DFT results

r²SCAN run on Dy2Fe14Al3 [R3m, No. 160] (remark: 4f moments left out) finished: magnetization M = 1.81 μB/atom
HSE06+D3 run on defect chalcopyrite CdAl2Te4 [I-4] finished: magnetization M = 0.00 μB/atom
r2SCAN+U+rVV10 run on rhodium(III) bromide [P63/mcm, No. 193] finished: magnetization M = 0.00 μB/atom
r²SCAN run on HfTiIr6 [P4/mmm, No. 123] finished: magnetization M = 0.00 μB/atom